Calculated properties

HgZn4SSe4 (R3m)
functional: DFT-PBEsol
remark: doubtful
mean κ_lat (T = 300 K): 1.438 W/(m K)
κL perpendicular to c at room temperature: 1.938 W/(m K)
directionally averaged lattice thermal conductivity at room temperature without isotope scattering: 1.478 W/(m K)